With r2SCAN molecular dynamics, we obtain for one impact of a neutral 25 eV Ar atom on β-phase Si$_3$N$_4$(0001), clean and reconstructed (impinging along the normal 0.1 Å from the top atom (N), path 0.10 Å from N at the top and 1.47 Å from Si sunk 0.6 Å below the top, 0 K substrate) (remark: not checked against measurements; one trajectory, not a mean) a kinetic energy of the scattered Ar of 1.33 eV, a kinetic energy of reflected argon normalised to its impact energy (E/E$_0$) of 5.3 %, a θ$_{out}$ of reflected Ar w.r.t. the surface normal of 47 deg and a deflection angle of the reflected Ar from its incoming direction of 133 deg.